First-principles data

one Mo atom coadsorbed with 0.25 monolayer of S on Ru(0001) by r2SCAN+rVV10 (remark: the added element's arrangement is assumed) → distance to the closest Ru atom at the energetically most favorable site 2.24 Å, perpendicular height over the clean surface's highest atom, in the most favorable site 0.14 Å, q_Bader at the most stable adsorption site 0.89 e, adatom spin moment magnitude (Hirshfeld) at the preferred adsorption site 0.00 μB
amorphous indium gallium zinc oxide with an atomic ratio of In:Ga:Zn = 3:2:1, O atom (bonded to 1 In, 1 Ga and 1 Zn; 3.13 Å from the defect) at an O vacancy holding one H (charge +1; as H on metal; the missing O was bonded to 2 In and 1 Zn; nearest metals In at 1.9 Å, Zn at 2.3 Å, In at 2.6 Å, Ga at 2.9 Å and Ga at 3.3 Å) by LAK on r2SCAN geometries (remark: such values missed their lab check; a learned potential made the glass; includes a lasting rearrangement of the glass) → C_Q(¹⁷O) -5.27 MHz
InGaZnO4 (space group P2/m), Mn substitutional on Ga (Mn(Ga)), Ga and Zn ordered in rows, charge 0, spin 2, about Cs symmetry, nucleus: O with 2 Zn at 1.96 Å, 1 Mn at 1.97 Å and 1 Ga at 2.08 Å, 1.97 Å from the atom with the most spin by HSE06 hybrid DFT → integrated p spin density inside the atomic PAW sphere 0.039 electrons
Cu2O(100) with 5.6 bridging OH per nm² (a model of copper's native oxide), reaction O-H* + MoCl5 → O-MoCl4* + HCl, 1.43 nm² cell, gas at 10 Pa by transition-state theory on rev-vdW-DF2//r2SCAN+rVV10 (remark: this method missed its lab check on sticking probabilities; a lower path may exist) → log10 kr (reverse reaction, kr in s⁻¹) at 250 °C 8.0, log10 of the reactive sticking probability at 250 °C 0.0